Calculated properties

At the DFT-PBEsol level, LiScAuGa [F-43m, cubic] shows a lowest zone-centre optic mode frequency (negative when imaginary) of 145.0 cm⁻¹, a mean high-frequency relative permittivity of 20.33, an orientationally averaged refractive index in the long-wavelength limit of 4.508 and a n_e − n_o of 0.000.

At the DFT-PBEsol level, antiperovskite Ca3AuN (+1.2% [001] uniaxial strain) shows a lowest zone-centre optic mode frequency (negative when imaginary) of 68.15 cm⁻¹.

At the MACE-MPA-0 (machine-learned potential) level, Al2SbBi [I-42d] shows a lowest zone-centre optic mode frequency (negative when imaginary) of 59.41 cm⁻¹.

According to MACE-MPA-0 (machine-learned potential), Cu2ZrTe3 [C2/m, monoclinic] (at p = 8 GPa) has a lowest zone-centre optic mode frequency (negative when imaginary) of 41.48 cm⁻¹.

At the SevenNet-l3i5 (machine-learned potential) level, MgNb2O5 [Cmcm] shows a lowest zone-centre optic mode frequency (negative when imaginary) of 86.55 cm⁻¹.

At the DFT-PBEsol level, Cd4SnSiO8 [I-4] (on the lattice of Zn4SnSiO8) shows a lowest zone-centre optic mode frequency (negative when imaginary) of 19.39 cm⁻¹.

According to SevenNet-0 (machine-learned potential), NiGaO3 [P63/mmc, hexagonal] ((11-20) biaxial strain, ε = -0.5%) has a lowest zone-centre optic mode frequency (negative when imaginary) of 62.79 cm⁻¹.

According to optB86b-vdW, HfSe [I41md, tetragonal] has a lowest zone-centre optic mode frequency (negative when imaginary) of 107.9 cm⁻¹.